* amorphous InGaZnO4 of low density (4.75 g/cm³), O atom (neighbours Zn at 1.85 Å (which has 3 O), In at 2.06 Å (5 O), In at 2.15 Å (5 O); 3.59 Å from the defect) at an O vacancy holding one H (charge 0; as H on metal; the missing O was bonded to 2 In and 1 Zn; nearest metals In at 1.6 Å, Zn at 2.4 Å, In at 2.4 Å, Ga at 3.0 Å and In at 3.7 Å): r2SCAN (remark: not checked against measurements; a learned potential made the glass; it may ionize in a larger cell; this form is never the stable one in HSE06) ¹⁷O a_iso -60.3 MHz, oxygen-17 principal hyperfine parameter A of smallest magnitude -48.2 MHz, principal ¹⁷O HFCC (middle in magnitude) -48.6 MHz, largest-magnitude principal value of the ¹⁷O hyperfine tensor -84.2 MHz